Within PBEsol on HSE06 geometries, a Sc atom occupying a Hf lattice site complexed with a C atom occupying an O lattice site in m-HfO₂ (charge +2, spin 1/2, on the O site with 3 Hf at a mean 2.08 Å, about C1 symmetry, nucleus: Hf with 7 O at 2.07 to 2.21 Å, 2.9 Å from the atom with the most spin) (remark: the isotropic part lacks core polarization) is found to have an A_iso(¹⁷⁷Hf) of 19.9 MHz and an axial part (A∥ − A_iso)/2 of the ¹⁷⁷Hf hyperfine tensor of 2.33 MHz.
Within r2SCAN+rVV10, the band of the rock of CH3 bonded to Si (mixed with the antisymmetric Si-C stretch of CH3 bonded to Si; the 2nd highest in wavenumber of 3 such; 2 modes per cell) at the reacting site before the step O-SiMe3* + ZrCp(NMe2)3 → O-Zr(C5H5)(NMe2)2* + SiMe3(NMe2) (earlier: SiMe3(NMe2) binds at O-H and loses NMe2 as HNMe2) on (101) surface of α-cristobalite SiO₂ with 4.9 Q³ silanols/nm² (simulation cell of 1.6 nm²) (remark: not checked against measurements) is found to have an out-of-plane IR intensity per cell of 0.1 km/mol.